Within r²SCAN, rhombohedral Au₉In₃BiSb₂ (space group R3, No. 146) (remark: doubtful: the cell and its end members may not have kept one structure) is found to have an excess enthalpy over a mechanical mixture of P3m1 Au₃InBi and P3m1 Au₃InSb of -2.066 meV per atom. The (112̄0) face of trigonal SrGeTeO₆ (space group P312, No. 149) (10.2 Å slab) was studied in DFT-LDA, where its calculated lowest direct bandgap equals 1.835 eV. Within GAM, substitutional zirconium on the lanthanum site in orthorhombic LaYPt₂ (space group Amm2, No. 38) (substituted fraction x = 1/6) (remark: doubtful: it relaxed to a cell whose proportions differ from the given one's by over 8%) is found to have a density of states N(E) averaged over approximately E_F ± 0.4 eV of 0.730 states/eV per atom. Substitutional strontium on the potassium site in triclinic KAuCdSe₂ (space group P1̄, No. 2) (substituted fraction x = 1/6) was studied in r²SCAN (remark: doubtful: it includes the strain energy of another functional's geometry), where its substitution energy equals -0.21 eV. Within GGA-PBEsol, substitutional selenium on the arsenic site (site 2 of 3) in rhombohedral Ga₄Al₂PAs₅ (space group R3, No. 146) (substituted fraction x = 1/20) is found to have a calculated largest spacing between adjacent energy levels near the Fermi level of 0.691 eV and a calculated electronic gap between occupied and empty levels of 0.000 eV. Within r²SCAN, a neutral vacant nickel site (10-fold site) in tetragonal Ni₅AlAs (space group P4/mmm, No. 123) (28-atom host supercell) is found to have a density of states N(E) averaged over approximately E_F ± 0.4 eV of 0.399 states/eV per atom. Within r2SCAN+SOC, substitutional bismuth on the ruthenium site in hexagonal ruthenium monoboride (space group P6̄m2, No. 187) (substituted fraction x = 1/18) is found to have a density of states N(E) averaged over approximately E_F ± 0.4 eV of 0.306 states/eV per atom. tetragonal Si₅CGe₄ (space group I4̄, No. 82) was studied in GFN1-xTB (tight binding), where its volume equals 19.9 Å^3/atom. The (100) surface of Ca2Pd2Cu (space group Fdd2) (7.2 Å film) was studied in vdW-DF-cx, where its density of states N(E) averaged over approximately E_F ± 0.2 eV equals 0.414 states/eV per atom. Substitutional hafnium on the zirconium site in a sheet of ZrSnSe₄ (substituted fraction x = 1/4) was studied in r²SCAN, where its a equals 6.612 Å, its length of lattice vector b equals 7.715 Å, its z_max − z_min of the atomic positions equals 3.176 Å, its mean dopant-site bond length (CN = 6) equals 2.685 Å and its change in the in-plane area per atom equals -0.313 %. tetragonal strontium lutetium oxide (space group I4₁/amd, No. 141) was studied in r²SCAN, where its a equals 6.807 Å and its cell parameter along the c axis equals 9.650 Å. A film, in (112̄0) orientation, of ScInAl (approx. thickness 14 Å, Mg instead of the outermost Al) was studied in HSE, where its work function Φ equals 4.16 eV. monoclinic Hf₂TaSe₄Te₂ (space group C2/m, No. 12) was studied in PET-OMat-S (machine-learned potential) (remark: doubtful: it includes the strain energy of another functional's geometry), where its enthalpy of formation equals -0.96 eV per atom. Substitutional vanadium on the tin site in dolomite-type BaB₂SnO₆ (substituted fraction x = 1/4) was studied in revTPSS, where its net spin magnetisation per cell equals 1 Bohr magnetons and its max. atomic spin moment m_s equals 0.990 Bohr magnetons. Within GGA-PBEsol, the (1 1 0) face of tetragonal CoAg₂Al₂ (space group I4mm, No. 107) (14.6 Å slab) is found to have a work function Φ of 4.68 eV. The (110) surface of TiPt2Cu (space group P4/mmm) (6.8 Å film) was studied in optB88-vdW (remark: doubtful: it includes the strain energy of another functional's geometry), where its surface formation energy equals 1.61 J/m2. A neutral vacant zinc site in monoclinic Ba₂ZnO₂Cl₂ (space group C2/m, No. 12) (28-atom host supercell, chemical potentials taken from the elemental phases) was studied in HSE, where its E_f equals 5.09 eV. Within r²SCAN, CaMg2Ir (space group Cmcm) is found to have an enthalpy of formation of -0.37 eV per atom. Within HSE, tetragonal Cr₂CoB₂ (space group P4/mbm, No. 127) is found to have a density of states N(E) averaged over approximately E_F ± 0.4 eV of 0.182 states/eV per atom, a DOS spin polarization near E_F of 38.26 % and a max. atomic spin moment m_s of 1.962 Bohr magnetons. Within DFT-LDA, the (1 1 0) face of tetragonal Sc₅SiS₄ (space group I4/m, No. 87) (17.5 Å slab) is found to have a calculated E_g of 0.00 eV. Substitutional tin on the phosphorus site in cubic Zn₄P₆N₁₂S (space group I4̄3m, No. 217) (substituted fraction x = 1/12) was studied in LAK, where its net spin magnetisation per cell equals 1 Bohr magnetons and its max. atomic spin moment m_s equals 0.072 Bohr magnetons. monoclinic PbMn₂Br₆ (space group C2/m, No. 12) was studied in HISS, where its effective mass of electrons equals 0.76 m_0. Ag2CuAl4 (space group Cm) was studied in HSE, where its calculated E_g equals 0.00 eV. Within r²SCAN, substitutional scandium on the niobium site in trigonal niobium(II) sulfide (space group P3̄m1, No. 164) (substituted fraction x = 1/18) is found to have a density of states N(E) averaged over approximately E_F ± 0.4 eV of 0.555 states/eV per atom. The (100) surface of NpIr2Si2 (space group P4/nmm) (8.2 Å film) was studied in DFT-LDA (remark: not the ground state), where its calculated E_g equals 0.00 eV. A neutral gold-on-scandium antisite defect (14-fold site) in tetragonal Sc₃CoAu₂ (space group P4/mmm, No. 123) (24-atom host supercell, chemical potentials taken from the elemental phases) was studied in GGA-PBEsol, where its E_f equals 0.91 eV. Within DFT-LDA, the (10-10) surface of NiRhF6 (space group R-3) (4.3 Å film) is found to have a magnetization M of 0.37 μB per atom. Substitutional fluorine on the oxygen site (site 2 of 2) in rhombohedral LiBiZr₂O₆ (space group R3, No. 146) (8.33% F substitution) was studied in r2SCAN0 (remark: doubtful), where its calculated largest spacing between adjacent energy levels near the Fermi level equals 2.326 eV. A film, in (010) orientation, of Ti₂Nb₂In (≈11-Å-thick layer with the outermost In substituted by Al, indices in the ordered crystal's lattice basis) was studied in GGA-PBEsol, where its work function Φ equals 4.21 eV. orthorhombic ZrNiSi₂ (space group Cmcm, No. 63) was studied in HSE, where its calculated E_g equals 0.00 eV. Within GGA-PBEsol, Cd substituting for In (site 3 of 3) in AgIn5 (space group P4/mmm) (1 in 20) is found to have a substitution energy of 0.02 eV. The (0 0 1) face of rock-salt strontium monosulfide (space group Fm3̄m, No. 225) (14.9 Å slab) was studied in r²SCAN, where its VBM depth below vacuum equals 4.75 eV.